Task: estimate the DFT-PBEsol result for WMo (Cmmm) (+1.5% uniaxial strain along [001]).
Answer: maximum first-shell bond length around tungsten 2.750 Å and ⟨ε_⊥⟩ -0.446 %

Task: estimate the DFT (LDA) result for β-tungsten diphosphide.
Answer: maximum first-shell bond length around tungsten 2.472 Å

Q: What does DFT-PBE give for W₅Mo₂ (Fmmm)?
A: The maximum first-shell bond length around tungsten is 2.760 Å.

Q: What does DFT (r2SCAN) give for ZnCd₂WN₄ (Pc) (-0.75% biaxial strain in the (001) plane)?
A: The maximum first-shell bond length around tungsten is 1.889 Å and the strain component in the direction normal to (001) is 0.805 %.

Task: estimate the rev-vdW-DF2 result for WMoO₆ (Amm2) (+3% biaxial strain in the (001) plane).
Answer: maximum first-shell bond length around tungsten 1.987 Å and strain component in the direction normal to (001) -3.305 %

Task: estimate the DFT-PBEsol result for W₂NbMoGe₂Si₆ (Pm) (-2% biaxial strain in the (001) plane).
Answer: maximum first-shell bond length around tungsten 2.756 Å and strain component in the direction normal to (001) 0.908 %

Q: What does DFT-PBE give for TaW (Cmmm) (+3% uniaxial strain along [010])?
A: The maximum first-shell bond length around tungsten is 2.871 Å and the ⟨ε_⊥⟩ is -0.918 %.

Task: estimate the DFT-PBEsol result for WMoN₂ (C2/m) (+0.8% uniaxial strain along [010]).
Answer: maximum first-shell bond length around tungsten 2.179 Å and ⟨ε_⊥⟩ -0.192 %

Task: estimate the r²SCAN+D3(BJ) result for TaWS₂Te₂ (Cm) (+1% uniaxial strain along [010]).
Answer: maximum first-shell bond length around tungsten 2.736 Å and ⟨ε_⊥⟩ -0.184 %

Q: What does DFT-PBE give for WNiSi (Amm2)?
A: The maximum first-shell bond length around tungsten is 2.963 Å.

Q: What does DFT-PBE give for WO3 (P1)?
A: The maximum first-shell bond length around tungsten is 2.066 Å.

Q: What does DFT-PBE give for TiWO₅ (Pmn2₁) (-0.75% biaxial strain in the (100) plane)?
A: The maximum first-shell bond length around tungsten is 2.111 Å and the strain component in the direction normal to (100) is 0.421 %.

Task: estimate the DFT (r2SCAN) result for VWC₂ (Pmm2).
Answer: maximum first-shell bond length around tungsten 2.178 Å

Q: What does DFT-PBE give for WTiC (Pna2₁) (+1.5% biaxial strain in the (001) plane)?
A: The maximum first-shell bond length around tungsten is 2.143 Å and the strain component in the direction normal to (001) is -1.087 %.

Q: What does DFT-PBEsol give for NbW (Cmmm) (+0.75% uniaxial strain along [010])?
A: The maximum first-shell bond length around tungsten is 2.781 Å and the ⟨ε_⊥⟩ is -0.269 %.

Q: What does DFT-PBEsol give for TaMo₂WAs₆ (Cm) (+3% uniaxial strain along [010])?
A: The maximum first-shell bond length around tungsten is 2.569 Å and the ⟨ε_⊥⟩ is -0.875 %.